gaseous TaF3⁻, doublet, anion of: tantalum trifluoride
functional: ωB97X-D3(BJ)
Hirshfeld charge on the Ta atom: -0.05 e
least positive Hirshfeld charge on one F atom: -0.33 e
most positive Hirshfeld charge on one F atom: -0.31 e
Hirshfeld spin population on the Ta atom: 0.92
lowest Hirshfeld spin population on one F atom: 0.01
highest Hirshfeld spin population on one F atom: 0.06